DFT results

| crystal | symmetry | system | theory | remark | result |
|---|---|---|---|---|---|
| BiIn | P4/nmm | - | DFT-PBEsol | doubtful | density of states within about 0.2 eV of the Fermi energy 0.283 states/eV per atom |
| CdPbTe2 | R3m | 2D sheet, 2L | PBE+D3(BJ) | - | mean nearest-neighbour distance 2.886 angstrom; thickness excluding van der Waals radii 13.75 angstrom; mean spacing of neighbouring layers 8.381 angstrom |
| Ge2Sn3Si3 | R3m | - | DFT-PBEsol | - | compression modulus 62 GPa |
| Ti2ZrHfO8 | Pm | - | HSEsol | - | calculated band gap 5.1 eV |
| Zr8CN7 | P-1 | neutral Zr vacancy (site 4 of 4), 32-atom cell, from the pure elements | DFT-PBE | - | formation energy 3.1 eV |
| TaVO5 | Pmc21 | - | DFT-PBEsol | - | enthalpy of formation -2.5 eV per atom |
| PtSTe | P3m1 | 2D sheet, 1-layer-thick film | DFT (LDA) | doubtful | E_vac − E_CBM 4.2 eV |
| As4S3Se3 | Cm | 2D sheet, 3L | PBE+D3(BJ) | - | mean nearest-neighbour distance 2.433 angstrom; thickness excluding van der Waals radii 18.69 angstrom; mean spacing of neighbouring layers 6.507 angstrom |
| ScYN2 | P4/mmm | (110) surface plane, 4.7-Å-thick slab | DFT-PBE | - | specific surface energy 0.9 J/m2 |
| AlGa2NAs2 | I-4m2 | (100) surface plane, 5.6-Å-thick slab | MS2 | doubtful: it includes the strain energy of another functional's geometry | specific surface energy 0.9 J/m2 |
| In3NAsSb | Cm | - | vdW-DF | - | enthalpy of formation 0.0 eV per atom |
| MoCrW4N6 | P1 | - | DFT-HSE06 | - | magnetic moment 0.3 μ_B/atom |